TiTe₃ (titanium tritelluride) (Cmcm, no. 63) by r2SCAN+rVV10 => bare conduction-electron plasma energy Ep 3.57 eV, unscreened plasma energy (minimum over polarisation directions) 0.73 eV, lowest bulk plasmon energy 17.27 eV, percentage of solar radiation absorbed by an opaque slab 51 %, visible light transmittance of a 10 nm film 25 %, energy width ΔE of the hyperbolic window 0.09 eV
TiTa₃Mn₂ (P4/mmm, no. 123) by r²SCAN => bare conduction-electron plasma energy Ep 4.74 eV, unscreened plasma energy (minimum over polarisation directions) 3.32 eV, lowest bulk plasmon energy 20.75 eV, percentage of solar radiation absorbed by an opaque slab 41 %, visible light transmittance of a 10 nm film 15 %, energy width ΔE of the hyperbolic window 0.00 eV
Y₃Mg₃Rh₂Ga (P6̄2m, no. 189) by r²SCAN => bare conduction-electron plasma energy Ep 3.45 eV, unscreened plasma energy (minimum over polarisation directions) 2.81 eV, lowest bulk plasmon energy 13.02 eV, plasmonic figure of merit −ε′/ε″ at 633 nm 0.21, percentage of solar radiation absorbed by an opaque slab 38 %, visible light transmittance of a 10 nm film 22 %
La₂IrZn₃Ga₄ (P4̄m2, no. 115) by r²SCAN => bare conduction-electron plasma energy Ep 4.30 eV, unscreened plasma energy (minimum over polarisation directions) 4.06 eV, lowest bulk plasmon energy 13.55 eV, plasmonic figure of merit −ε′/ε″ at 633 nm 0.32, percentage of solar radiation absorbed by an opaque slab 39 %, visible light transmittance of a 10 nm film 24 %